First-principles data

dried amorphous SiO2, with strained, exposed Si and 1.4 free OH per nm², Ta atom (in Cl5Ta; bonded to 5 Cl, and to O of the surface) of reacted TaCl5 (inserted into a surface Si-O bond), coverage 0.69 per nm² by HSE06 ΔSCF on r2SCAN+rVV10 geometries (remark: not checked against measurements; one small patch, and a learned potential made the glass; the surface is metastable, as it has a lower form; other products may be lower; less sure for a transition metal in a compound) → Ta 4f7/2 XPS peak shift in binding energy, referenced to Ta with 5 bonded Cl neighbours in TaCl$_5$ vapour -1.02 eV
bare cubic TaN(100), distorted, surface Ta atom (bonded to 5 N, and to N of the adsorbate; 0.5 Å below the adsorbate-free surface's top heavy atom) beside intact adsorbed pyridine, coverage 0.65 per nm² by RPBE ΔSCF on r2SCAN+rVV10 geometries (remark: its lab check passed, but had no case like this; the thin slab distorts; the surface is metastable, as it has a lower form; the slab is probably too thin, so it may be 0.4 eV off) → Ta 4f7/2 binding energy shift relative to the substrate peak -0.05 eV
clean α-Al$_2$O$_3$(0001), Ta atom (in C8H24N4Ta; bonded to 4 N, and to O of the surface) of reacted Ta(NMe2)5 (split into C8H24N4Ta (on Al and O) and C2H6N (on Al)), at a coverage of 0.73/nm² by r2SCAN ΔSCF on r2SCAN+rVV10 geometries (remark: not checked against measurements; other products may be lower; less sure, as electrons probably drifted into a level that the hole pulls down; less sure for a transition metal in a compound) → core-level Ta 4f7/2 binding-energy shift (relative to Ta bonded to 5 N in gaseous Ta(NMe2)5) 1.52 eV, final-state (screening) part of the Ta 4f7/2 shift (relative to Ta bonded to 5 N in gaseous Ta(NMe2)5) -0.93 eV
p(2×2) asymmetric-dimer reconstruction of clean Si(100), Ta atom (in C8H24N4Ta; bonded to 4 N, and to Si of the surface) of reacted Ta(NMe2)5 (split into C6H18N3Ta (on Si) and 2 × C2H6N (on Si)), at a coverage of 0.85/nm² by PBEsol ΔSCF on r2SCAN+rVV10 geometries (remark: not checked against measurements; other products may be lower; less sure, as electrons probably drifted into a level that the hole pulls down; less sure for a transition metal in a compound) → core-level Ta 4f7/2 binding-energy shift (relative to Ta bonded to 5 N in gaseous Ta(NMe2)5) 0.77 eV
hydroxylated monoclinic HfO2(-111), with 2.3 terminal OH and 2.3 bridging OH per nm², Ta atom (in Cl4Ta; bonded to 4 Cl, and to 2 O of the surface) of the adsorbed product of the step O-H* + TaCl5 → O-TaCl4* + HCl, coverage 0.76 per nm² by r2SCAN ΔSCF on r2SCAN+rVV10 geometries (remark: not checked against measurements; the product may have lower forms; less sure for a transition metal in a compound) → Ta 4f7/2 XPS peak shift in binding energy, referenced to Ta with 5 bonded Cl neighbours in TaCl$_5$ vapour -2.30 eV, Ta 4f7/2 initial-state shift vs. Ta bound to 5 Cl in TaCl$_5$(g) -1.20 eV, Ta 4f7/2 core-level shift minus its initial-state part, relative to Ta bonded to 5 Cl in gas-phase TaCl$_5$ -1.10 eV